1. NdAsO4 in I41/a, holes: HSE06 thermopower S with 1e+18 carriers/cm³ at 900 K 888 uV/K, thermopower S with 1e+19 carriers/cm³ at 900 K 690 uV/K, thermopower S with 1e+20 carriers/cm³ at 900 K 492 uV/K, thermopower S with 1e+21 carriers/cm³ at 900 K 295 uV/K
2. GeTe₂ in #122: r2SCAN average ion-clamped dielectric constant 10.90, orientationally averaged static dielectric constant ε(0) 14.9, mean polar optical phonon energy 10 meV, average phonon energy 15 meV
3. BaTeSe in #44: HSE06 + SOC n_i(300 K) 9.8e+20 cm^-3, n_i(600 K) 9.8e+20 cm^-3, n_i(900 K) 9.8e+20 cm^-3
4. LiSrN in #131, hole-type charge carriers: r2SCAN + SOC (remark: The undoped crystal's own electrons and holes change the coefficient by 10 μV/K or more up to 10¹⁸ per cm³ at 600 K and up to 10¹⁹ at 900 K, and the second set's often at heavier doping and lower temperature too. Those values, of which some even have their sign reversed, hang on the gap, and on giving electrons and holes the same relaxation time. r2SCAN usually makes a gap too narrow. HSE06 gives these bands a gap of 1.14 eV) thermopower S with 1e+18 carriers/cm³ at 900 K -216 uV/K, thermopower S with 1e+19 carriers/cm³ at 900 K 363 uV/K, thermopower S with 1e+20 carriers/cm³ at 900 K 328 uV/K, thermopower S with 1e+21 carriers/cm³ at 900 K 154 uV/K
5. Zn₂SeS in #156, electron carriers: HSE06 + SOC thermopower S with 1e+18 carriers/cm³ at 900 K -419 uV/K, thermopower S with 1e+19 carriers/cm³ at 900 K -228 uV/K, thermopower S with 1e+20 carriers/cm³ at 900 K -81 uV/K
6. Ba₂ZnB₆O₁₂ in #2: r2SCAN high-frequency edge of the phonon DOS 1540 cm^-1, average phonon frequency 576 cm^-1, Θ_D from the first moment of the phonon DOS 1105 K, max. phononic bandgap width 170 cm^-1, vibrational energy at 0 K 107.2 meV/atom, specific heat capacity at constant volume c_V (T = 298 K) 0.524 kJ/(kg K)
7. SnClF in #62: r2SCAN+rVV10 (remark: without LO-TO splitting) maximum zone-center phonon frequency (no LO-TO splitting) 359 cm^-1
8. Ba₂SrGa₂As₄ in #12, 300 K: r2SCAN+rVV10 frequency below which phonons contribute 50% of κ_L in 100 nm grains 48 cm^-1, frequency below which phonons contribute 90% of κ_L in 100 nm grains 105 cm^-1